{"compound": "Sc-V co-doped m-ZrO2 (P21/c), 9.38 cat% Sc and 9.38 cat% V", "system": "stress-free, Zr26Sc3V3O64 SQS supercell, one configuration", "method": "DFT-PBEsol", "remark": "not checked against measurements", "shortest edge of the pseudocubic cell [Å]": 5.095, "middle edge of the pseudocubic cell [Å]": 5.147, "longest edge of the pseudocubic cell [Å]": 5.321}
{"compound": "Gd,Nb co-doped antipolar orthorhombic Pbca Hf0.5Zr0.5O2 with 12.5% Gd and 12.5% Nb on the cation sites", "system": "stress-free, Hf12Zr12Gd4Nb4O64 SQS supercell, one configuration", "method": "r2SCAN+rVV10", "remark": "not checked against measurements", "shortest edge of the pseudocubic cell [Å]": 5.040, "middle edge of the pseudocubic cell [Å]": 5.098, "longest edge of the pseudocubic cell [Å]": 5.258}
{"compound": "Ba-doped monoclinic ZrO2 (P21/c) with Ba on 3.12% of cation sites and charge-compensating vacancies on 1.56% of O sites", "system": "+1% biaxial strain relative to the polar phase's (111) plane, lowest-energy orientation for this phase, one Zr31BaO63 SQS cell", "method": "DFT (r2SCAN)", "remark": "not checked against measurements", "shortest edge of the pseudocubic cell [Å]": 4.978, "middle edge of the pseudocubic cell [Å]": 5.150, "longest edge of the pseudocubic cell [Å]": 5.340}
{"compound": "tetragonal (P42/nmc) Hf0.5Zr0.5O2 with S on 3.12% of the anion sites", "system": "stress-free, Hf16Zr16O62S2 SQS supercell, one configuration", "method": "DFT (r2SCAN)", "remark": "not checked against measurements; the tetragonal cell is distorted, and is tetragonal only on average", "shortest edge of the pseudocubic cell [Å]": 5.123, "middle edge of the pseudocubic cell [Å]": 5.140, "longest edge of the pseudocubic cell [Å]": 5.293}
{"compound": "monoclinic (P21/c) HfO2 with Al on 12.5% of the cation sites and compensating vacancies on 3.12% of the O sites, with the dopants clustered on neighbouring sites", "system": "unstrained Hf28Al4O62 supercell", "method": "r2SCAN+rVV10", "remark": "not checked against measurements", "shortest edge of the pseudocubic cell [Å]": 5.072, "middle edge of the pseudocubic cell [Å]": 5.109, "longest edge of the pseudocubic cell [Å]": 5.253}
{"compound": "La-doped m-ZrO2 (space group P21/c), 6.25 cat.% La, with 1.56% compensating and 3.12% uncompensated vacancies on the O sites", "system": "stress-free, Zr30La2O61 SQS supercell, one configuration", "method": "DFT (r2SCAN)", "remark": "not checked against measurements", "shortest edge of the pseudocubic cell [Å]": 5.162, "middle edge of the pseudocubic cell [Å]": 5.261, "longest edge of the pseudocubic cell [Å]": 5.328}
{"compound": "In,Ta co-doped antipolar orthorhombic Pbca HfO2 with 3.12% In and 3.12% Ta on the cation sites", "system": "stress-free, Hf30InTaO64 SQS supercell, one configuration", "method": "DFT-PBEsol", "remark": "not checked against measurements", "shortest edge of the pseudocubic cell [Å]": 4.990, "middle edge of the pseudocubic cell [Å]": 5.047, "longest edge of the pseudocubic cell [Å]": 5.217}
{"compound": "polar orthorhombic (Pca21) ZrO2 with Ge on 6.25% of the cation sites", "system": "clamped to the polar phase's (001) plane at -2% biaxial strain, in its own lowest orientation, one quasi-random Zr30Ge2O64 cell", "method": "DFT-PBEsol", "remark": "not checked against measurements", "shortest edge of the pseudocubic cell [Å]": 4.932, "middle edge of the pseudocubic cell [Å]": 5.173, "longest edge of the pseudocubic cell [Å]": 5.287}
{"compound": "Ge-doped polar orthorhombic Hf0.5Zr0.5O2 (Pca2₁) with Ge on 6.25% of cation sites", "system": "+2% biaxial strain relative to the polar phase's (001) plane, lowest-energy orientation for this phase, one Hf15Zr15Ge2O64 SQS cell", "method": "DFT (LDA)", "remark": "not checked against measurements", "shortest edge of the pseudocubic cell [Å]": 4.916, "middle edge of the pseudocubic cell [Å]": 5.076, "longest edge of the pseudocubic cell [Å]": 5.318}
{"compound": "antipolar o-ZrO2 (Pbca) with 6.25% Cd cation substitution compensated by 3.12% vacancies on the O sublattice", "system": "stress-free, Zr30Cd2O62 SQS supercell, one configuration", "method": "DFT (r2SCAN)", "remark": "not checked against measurements", "shortest edge of the pseudocubic cell [Å]": 5.041, "middle edge of the pseudocubic cell [Å]": 5.134, "longest edge of the pseudocubic cell [Å]": 5.279}
{"compound": "scandium-doped tetragonal ZrO2 (P42/nmc), 6.25% of cation sites, with O vacancies on 1.56% (compensating) plus 1.56% (uncompensated) of O sites", "system": "stress-free, Zr30Sc2O62 SQS supercell, one configuration", "method": "r2SCAN+rVV10", "remark": "not checked against measurements", "shortest edge of the pseudocubic cell [Å]": 5.076, "middle edge of the pseudocubic cell [Å]": 5.076, "longest edge of the pseudocubic cell [Å]": 5.175}
{"compound": "monoclinic (P21/c) HfO2 with La on 6.25% of the cation sites, Y on 6.25% of the cation sites and compensating vacancies on 3.12% of the O sites", "system": "stress-free, one quasi-random Hf28La2Y2O62 cell", "method": "r2SCAN+rVV10", "remark": "not checked against measurements", "shortest edge of the pseudocubic cell [Å]": 5.131, "middle edge of the pseudocubic cell [Å]": 5.224, "longest edge of the pseudocubic cell [Å]": 5.291}
{"compound": "tetragonal (P42/nmc) ZrO2 with Ce on 6.25% of the cation sites", "system": "clamped to the polar phase's (111) plane at -2% biaxial strain, in its own lowest orientation, one quasi-random Zr30Ce2O64 cell", "method": "DFT-PBEsol", "remark": "not checked against measurements", "shortest edge of the pseudocubic cell [Å]": 5.072, "middle edge of the pseudocubic cell [Å]": 5.077, "longest edge of the pseudocubic cell [Å]": 5.198}
{"compound": "monoclinic (P21/c) ZrO2 with La on 6.25% of the cation sites and Nb on 6.25% of the cation sites", "system": "stress-free, one quasi-random Zr28La2Nb2O64 cell", "method": "hybrid DFT (HSE06)", "remark": "not checked against measurements", "shortest edge of the pseudocubic cell [Å]": 5.180, "middle edge of the pseudocubic cell [Å]": 5.214, "longest edge of the pseudocubic cell [Å]": 5.366}
{"compound": "P42/nmc-phase Hf0.5Zr0.5O2 with 3.12% Y and 3.12% Sc cation substitution, compensated by vacancies on 1.56% of the O sites", "system": "stress-free, Hf15Zr15YScO63 SQS supercell, one configuration", "method": "DFT (LDA)", "remark": "not checked against measurements", "shortest edge of the pseudocubic cell [Å]": 5.023, "middle edge of the pseudocubic cell [Å]": 5.026, "longest edge of the pseudocubic cell [Å]": 5.093}
{"compound": "Hf0.5Zr0.5O2, tetragonal, S.G. P42/nmc, cation sites 6.25% La and 6.25% Ta", "system": "stress-free, Hf14Zr14La2Ta2O64 SQS supercell, one configuration", "method": "r2SCAN+rVV10", "remark": "not checked against measurements", "shortest edge of the pseudocubic cell [Å]": 5.099, "middle edge of the pseudocubic cell [Å]": 5.114, "longest edge of the pseudocubic cell [Å]": 5.209}